Simulation summary

Calculations on a (V_N + 2H) defect near the interface of Si3N4 on the polar surfaces of Al0.25Ga0.75N (cation-polar (0001) Al0.25Ga0.75N/Si3N4 interface #1, site 1.4 Å into Al0.25Ga0.75N) with r²SCAN (remark: one site in one model; its depth differs with its charge; not checked against measurements) yield a binding energy (positive if bound) relative to 2 separate atoms of interstitial H 5.8 Å into the Al0.25Ga0.75N (Fermi level at the CBM of Al0.25Ga0.75N) of 1.98 eV.